{"formula": "reaction Ru(Me-amd)(CO)* → Ru(Me-amd)* + CO* on Ru(0001)", "case": "Me-amd: N,N'-dimethylacetamidinate", "xc": "harmonic transition-state theory on optB88-vdW//rev-vdW-DF2", "remark": "the same calculation in rev-vdW-DF2 missed its lab check on barriers; close to its periodic image, so may depend on the cell's size", "log10 of the rate constant of the forward reaction in s⁻¹ at 200 °C": 9.2, "log10 of the rate constant of the forward reaction in s⁻¹ at 300 °C": 9.8, "log10 of the rate constant of the forward reaction in s⁻¹ at 400 °C": 10.3, "log10 of the reverse rate constant in s⁻¹ at 300 °C, per site at unit coverages": 12.3}
{"formula": "loss of one O atom from adsorbed MoO2Cl2 to the Mo(110) surface, leaving MoOCl2* and O*, at a zinc precoverage of 14.3 atoms per nm²", "case": "1.12 nm² cell", "xc": "harmonic transition-state theory on optB88-vdW//rev-vdW-DF2", "remark": "the same calculation in rev-vdW-DF2 missed its lab check on clean surfaces' barriers; may be too fast, as any rise to the separated fragments isn't counted", "log10 of the rate constant of the forward reaction in s⁻¹ at 200 °C": -1.2, "log10 of the rate constant of the forward reaction in s⁻¹ at 300 °C": 1.1, "log10 of the rate constant of the forward reaction in s⁻¹ at 400 °C": 2.8, "log10 of the probability of reaction per surface impingement from the gas at 300 °C": -4.0}